Simulation summary

- In6BiSb2Se3 (space group C2/m, monoclinic): HSE12s+SOC (remark: doubtful: the cell and its end members may not have kept one structure) energy of mixing from In2SbSe and In2BiSe in the P4/mmm structure 0.549 meV/atom
- In6Bi2SbSe3 (space group C2/m): r2SCAN (remark: doubtful: the cell and its end members may not have kept one structure) energy of mixing from In2SbSe and In2BiSe in the P4/mmm structure 0.107 meV/atom